First-principles data

| crystal | symmetry | theory | incompressibility [GPa] |
|---|---|---|---|
| Ba3In2Ge4 | C2/m | DFT-PBEsol | 44 |
| Sc2Al3InTe8 | C2/m | PET-MAD-S 1.6 (machine-learned potential) | 47 |
| SrCaPd2P2 | Pmm2 | DFT-PBEsol | 85 |
| CrMoAg6S8 | Amm2 | SevenNet-0 (machine-learned potential) | 52 |
| Ge8Sn4SeSTe10 | Cm | MACE-MPA-0 (machine-learned potential) | 29 |
| Cu7Zn2 | P-62m | DFT-PBEsol | 151 |
| Ba3CaZn4Sn4 | C2/m | SevenNet-l3i5 (machine-learned potential) | 34 |
| Mg4BC | P3m1 | DFT-r2SCAN | 78 |
| Mg2ZnCdS3Se | P4/mmm | AM05 | 76 |
| Ba3CaCo2Na2N2 | Fmmm | SevenNet-0 (machine-learned potential) | 37 |
| CsRbLi2Mo2O8 | P3 | MACE-MPA-0 (machine-learned potential) | 26 |
| orthorhombic perovskite ZnGeO3 | - | rigid-ion Morse (force field) | 214 |
| CsRbNbCl4Br2 | I-4m2 | PET-OMat-S (machine-learned potential) | 9 |
| Ba12AlZn2 | I4/m | PET-OMAD-S (machine-learned potential) | 10 |
| MgSiPAs | I212121 | PET-MAD-S 1.6 (machine-learned potential) | 66 |
| TiCo6Si6 | P6/mmm | DFT-PBEsol | 224 |